{"formula": "ordered Hf0.5Zr0.5O2", "sg": "No. 7", "case": "vacancy on the oxygen sublattice (V_O), polar orthorhombic phase, Hf and Zr in alternate (001) planes, charge +1, spin 1/2, on the O site with 1 Hf and 2 Zr at a mean 2.11 Å, about C1 symmetry, nucleus: O with 2 Zr at 2.14 to 2.15 Å and 2 Hf at 2.14 to 2.29 Å, 2.15 Å from the atom with the most spin", "xc": "r2SCAN on HSE06 geometries", "remark": "in a test radical the isotropic part was over 25% off the all-electron value", "¹⁷O isotropic hyperfine coupling constant [MHz]": -14.5, "anisotropic ¹⁷O hyperfine coupling constant b (A∥ = a + 2b) [MHz]": -2.19}
{"formula": "elementary step MoNBr* → MoN* + Br* on β-Mo2N(001) (Mo/N termination)", "xc": "harmonic transition-state theory on RPBE//rev-vdW-DF2", "remark": "the saddle has no imaginary mode on a rigid slab", "log10(k1/s⁻¹), forward step, T = 200 °C": 2.5, "log10(k1/s⁻¹), forward step, T = 300 °C": 4.3, "log10(k1/s⁻¹), forward step, T = 400 °C": 5.5, "log10(k_rev/s⁻¹) at 300 °C, per site at unit coverages": 10.3}